First-principles data

Within GGA-PBEsol, Nb2GaAl3 (R-3m) (at 9 GPa) is found to have a lowest optical phonon at the zone centre (negative if imaginary) of 105.9 cm⁻¹. Within LAK, P₂O₂S (P3̄m1, #164) is found to have a formation energy of -0.52 eV/atom.